Relaxed structures from a DFT study of CH2C(O)CHC(CH2)O adsorbed on Al/Ru-terminated RuAl(110)

They can include metastable forms and reference structures, such as a clean host or a free molecule. Learned potentials proposed many of the starting structures, and made any amorphous part.

A slab (Al32C5H5O2Ru32), relaxed in rev-vdW-DF2 with the first 32 atoms held:
76
Lattice="10.3674 0 0 -3.4558 9.7744 0 0 0 22.5" pbc="T T F"
Ru 0.864 1.222 6
Al 3.456 1.222 6
Ru 6.048 1.222 6
Al 8.639 1.222 6
Al 0 3.665 6
Ru 2.592 3.665 6
Al 5.184 3.665 6
Ru 7.776 3.665 6
Ru -0.864 6.109 6
Al 1.728 6.109 6
Ru 4.32 6.109 6
Al 6.912 6.109 6
Al -1.728 8.553 6
Ru 0.864 8.553 6
Al 3.456 8.553 6
Ru 6.048 8.553 6
Al 0 0 8.116
Ru 2.592 0 8.116
Al 5.184 0 8.116
Ru 7.776 0 8.116
Ru -0.864 2.444 8.116
Al 1.728 2.444 8.116
Ru 4.32 2.444 8.116
Al 6.912 2.444 8.116
Al -1.728 4.887 8.116
Ru 0.864 4.887 8.116
Al 3.456 4.887 8.116
Ru 6.048 4.887 8.116
Ru -2.592 7.331 8.116
Al 0 7.331 8.116
Ru 2.592 7.331 8.116
Al 5.184 7.331 8.116
Ru 0.848 1.232 10.207
Al 3.44 1.217 10.195
Al -0.004 3.657 10.238
Ru 2.595 3.67 10.216
Al 5.189 3.686 10.199
Ru 7.779 3.66 10.217
Ru -0.848 6.117 10.194
Al 1.738 6.121 10.228
Ru 4.318 6.112 10.198
Al 6.911 6.108 10.22
Al -1.723 8.549 10.19
Ru 0.873 8.56 10.231
Al 3.462 8.55 10.244
Ru 6.049 8.563 10.197
Ru 6.031 1.196 10.254
Al 8.639 1.217 10.268
Al 6.841 2.439 12.211
Ru 4.192 2.543 12.236
Al 0.004 0.005 12.291
Ru 2.523 0.008 12.263
Al 1.667 2.451 12.336
Al -1.72 4.922 12.27
Ru 0.861 4.902 12.289
Ru 6.014 4.881 12.318
Al 3.421 4.976 12.344
Ru -2.534 7.348 12.287
Al 0.063 7.34 12.347
Al 5.277 7.269 12.268
Al 5.061 0.071 12.407
Ru 2.665 7.389 12.381
Ru -0.857 2.478 12.473
Ru 4.422 9.663 12.522
O 6.845 3.043 13.952
O 5.465 0.584 14.142
C 3.55 8.497 14.225
C 6.722 0.147 14.348
C 8.004 2.407 14.313
H 2.614 7.833 14.313
C 7.911 0.954 14.496
C 9.181 3.13 14.609
H -1.296 4.193 14.84
H 4.361 8.094 14.839
H 8.738 0.506 15.054
H -0.394 2.626 15.168

A slab (Al32C5H5O2Ru32), relaxed in rev-vdW-DF2 with the first 32 atoms held:
76
Lattice="10.3674 0 0 -3.4558 9.7744 0 0 0 22.5" pbc="T T F"
Ru 0.864 1.222 6
Al 3.456 1.222 6
Ru 6.048 1.222 6
Al 8.639 1.222 6
Al 0 3.665 6
Ru 2.592 3.665 6
Al 5.184 3.665 6
Ru 7.776 3.665 6
Ru -0.864 6.109 6
Al 1.728 6.109 6
Ru 4.32 6.109 6
Al 6.912 6.109 6
Al -1.728 8.553 6
Ru 0.864 8.553 6
Al 3.456 8.553 6
Ru 6.048 8.553 6
Al 0 0 8.116
Ru 2.592 0 8.116
Al 5.184 0 8.116
Ru 7.776 0 8.116
Ru -0.864 2.444 8.116
Al 1.728 2.444 8.116
Ru 4.32 2.444 8.116
Al 6.912 2.444 8.116
Al -1.728 4.887 8.116
Ru 0.864 4.887 8.116
Al 3.456 4.887 8.116
Ru 6.048 4.887 8.116
Ru -2.592 7.331 8.116
Al 0 7.331 8.116
Ru 2.592 7.331 8.116
Al 5.184 7.331 8.116
Ru 0.861 1.228 10.214
Al 3.451 1.23 10.185
Ru 6.045 1.219 10.237
Al 8.627 1.227 10.18
Al -0.017 3.673 10.191
Ru 2.575 3.667 10.207
Al 1.729 6.131 10.191
Ru 4.332 6.093 10.192
Al 6.93 6.138 10.215
Al 3.45 8.542 10.199
Al -1.729 8.558 10.221
Ru 0.859 8.57 10.202
Ru 6.056 8.561 10.205
Al 5.147 3.621 10.255
Ru 7.737 3.676 10.313
Ru -0.875 6.113 10.263
Ru -0.771 2.343 12.243
Ru 2.655 0.04 12.28
Ru 0.953 4.865 12.251
Al 3.458 4.906 12.289
Ru 6.002 4.98 12.307
Ru 2.587 7.327 12.291
Al 0.012 7.359 12.311
Al 5.151 7.357 12.288
Ru 4.376 9.743 12.255
Al 1.767 9.767 12.337
Al 1.756 2.434 12.359
Al 6.957 2.361 12.396
Al -1.597 4.801 12.378
Ru 7.755 7.366 12.424
Al -3.392 9.726 12.354
Ru 4.289 2.47 12.469
O 7.245 2.925 14.116
O -1.493 5.159 14.17
C 6.241 3.816 14.298
C 4.9 3.236 14.421
C 6.469 5.227 14.449
C 7.772 5.901 14.396
C -2.465 7.289 14.669
H 4.911 2.249 14.916
H 4.161 3.91 14.871
H 5.667 5.794 14.93
H -1.488 7.628 15.015
H 7.048 7.803 15.117

A slab (Al32C5H5O2Ru32), relaxed in rev-vdW-DF2 with the first 32 atoms held:
76
Lattice="10.3674 0 0 -3.4558 9.7744 0 0 0 22.5" pbc="T T F"
Ru 0.864 1.222 6
Al 3.456 1.222 6
Ru 6.048 1.222 6
Al 8.639 1.222 6
Al 0 3.665 6
Ru 2.592 3.665 6
Al 5.184 3.665 6
Ru 7.776 3.665 6
Ru -0.864 6.109 6
Al 1.728 6.109 6
Ru 4.32 6.109 6
Al 6.912 6.109 6
Al -1.728 8.553 6
Ru 0.864 8.553 6
Al 3.456 8.553 6
Ru 6.048 8.553 6
Al 0 0 8.116
Ru 2.592 0 8.116
Al 5.184 0 8.116
Ru 7.776 0 8.116
Ru -0.864 2.444 8.116
Al 1.728 2.444 8.116
Ru 4.32 2.444 8.116
Al 6.912 2.444 8.116
Al -1.728 4.887 8.116
Ru 0.864 4.887 8.116
Al 3.456 4.887 8.116
Ru 6.048 4.887 8.116
Ru -2.592 7.331 8.116
Al 0 7.331 8.116
Ru 2.592 7.331 8.116
Al 5.184 7.331 8.116
Ru 0.862 1.222 10.205
Al 3.458 1.232 10.201
Ru 6.037 1.208 10.211
Al 8.655 1.224 10.213
Al -0.002 3.648 10.213
Ru 7.769 3.664 10.227
Ru -0.855 6.128 10.176
Al 1.735 6.123 10.199
Al 6.905 6.094 10.24
Al 3.465 8.538 10.199
Al -1.731 8.557 10.218
Ru 0.854 8.556 10.197
Ru 6.055 8.558 10.193
Al 5.176 3.646 10.294
Ru 2.601 3.674 10.255
Ru 4.34 6.074 10.256
Al 6.901 2.35 12.213
Al -1.726 4.927 12.235
Al 0.047 0.003 12.322
Ru 2.602 0.027 12.281
Al 5.194 -0.001 12.312
Ru 9.507 2.429 12.336
Al 1.678 2.476 12.289
Ru 0.803 4.952 12.272
Al 3.367 5.001 12.336
Al 5.19 7.335 12.298
Ru -2.599 7.353 12.298
Al -0.04 7.374 12.344
Ru 2.537 7.395 12.287
Ru 4.386 9.712 12.276
Ru 4.302 2.358 12.547
Ru 6.109 4.886 12.521
O 7.754 2.585 13.88
O 4.227 4.824 13.998
C 6.768 3.509 14.216
C 4.24 3.495 14.349
C 3.038 2.729 14.446
C 5.487 2.814 14.444
H 2.104 3.299 14.54
C 7.088 4.856 14.531
H 8.146 5.075 14.713
H 3.057 1.81 15.036
H 5.541 1.887 15.025
H 6.396 5.434 15.148

A slab (Al32C5H5O2Ru32), relaxed in rev-vdW-DF2 with the first 32 atoms held:
76
Lattice="10.3674 0 0 -3.4558 9.7744 0 0 0 22.5" pbc="T T F"
Ru 0.864 1.222 6
Al 3.456 1.222 6
Ru 6.048 1.222 6
Al 8.639 1.222 6
Al 0 3.665 6
Ru 2.592 3.665 6
Al 5.184 3.665 6
Ru 7.776 3.665 6
Ru -0.864 6.109 6
Al 1.728 6.109 6
Ru 4.32 6.109 6
Al 6.912 6.109 6
Al -1.728 8.553 6
Ru 0.864 8.553 6
Al 3.456 8.553 6
Ru 6.048 8.553 6
Al 0 0 8.116
Ru 2.592 0 8.116
Al 5.184 0 8.116
Ru 7.776 0 8.116
Ru -0.864 2.444 8.116
Al 1.728 2.444 8.116
Ru 4.32 2.444 8.116
Al 6.912 2.444 8.116
Al -1.728 4.887 8.116
Ru 0.864 4.887 8.116
Al 3.456 4.887 8.116
Ru 6.048 4.887 8.116
Ru -2.592 7.331 8.116
Al 0 7.331 8.116
Ru 2.592 7.331 8.116
Al 5.184 7.331 8.116
Ru 0.859 1.238 10.211
Al 3.451 1.212 10.2
Ru 6.039 1.219 10.218
Al 8.648 1.22 10.175
Ru 2.588 3.648 10.193
Al -0.005 3.686 10.202
Al 5.173 3.668 10.222
Ru 7.752 3.655 10.211
Ru -0.88 6.14 10.193
Al 1.721 6.084 10.186
Al 6.881 6.064 10.208
Al -1.682 8.616 10.236
Ru 0.886 8.559 10.208
Al 3.48 8.553 10.194
Ru 4.333 6.117 10.308
Ru 6.092 8.523 10.3
Ru 7.675 0.13 12.247
Al -1.674 4.868 12.23
Al 10.33 0.1 12.34
Al 1.69 2.439 12.347
Ru 4.251 2.385 12.291
Ru 9.469 2.45 12.274
Al 6.843 2.522 12.346
Al 3.433 4.821 12.306
Ru 0.883 4.893 12.305
Ru -2.53 7.281 12.268
Al 0.017 7.32 12.277
Ru 2.538 7.328 12.255
Al 1.687 9.76 12.383
Ru 6.081 4.895 12.465
Al 5.086 7.486 12.529
Ru -0.884 9.742 12.504
O 6.513 8.63 13.77
O 5.213 6.296 14.026
C -2.689 8.06 14.252
C 6.444 5.793 14.359
C 7.641 6.644 14.431
C -1.564 8.973 14.461
C 6.44 4.391 14.636
H -1.869 6.188 14.933
H 1.596 0.12 14.987
H 7.365 3.938 15
H 5.519 3.952 15.023
H -0.724 8.487 14.975
